Compound; Symmetry; Functional; Volume [Å3/atom]
B3P2As; I-4m2; r2SCAN; 12.3
HfSnSe4; P2/m; PBE+D3(BJ); 25.2